Simulation summary

1. Si2CN4 in Aea2, Hf on Si's site: r²SCAN with HSE06 band edges (remark: may be too deep; the carriers may be the host's own; a charge may not be stable; such peaks were too low in GaN) free-to-bound emission peak (radiative hole capture, initial q = -2) 2.00 eV
2. ScAl7N8 in Cm, #8, Mn_Sc, ordered alloy: r²SCAN with HSE06 band edges (remark: such peaks were too low in GaN; this method missed its lab check on levels) free-to-bound emission peak (radiative hole capture, initial q = -1) 2.17 eV
3. Pb2ZrTiO6 in R3m, #160, Pd_Pb, at the 3a Wyckoff position with 9 O nearest neighbours, average distance 2.77 Å: r²SCAN with HSE06 band edges (remark: a lower state may be missing; a charge may not be stable; such peaks were too low in GaN) free-to-bound emission peak (radiative hole capture, initial q = -1) 1.18 eV